clean W(110), surface W atom (bonded to 10 W, and to O of the adsorbate; level with the adsorbate-free surface's top heavy atom; one of 2 alike) beside reacted acetic acid (split into C2H4O (on W) and O (on W)), coverage 0.88 per nm² / RPBE ΔSCF on r²SCAN+rVV10 geometries (remark: its lab check passed, but had no case like this; other products may be lower) / EB(W 4f7/2) (EF = 0, calibrated to one experimental line) 31.30 eV / W 4f7/2 CLS relative to the substrate component -0.10 eV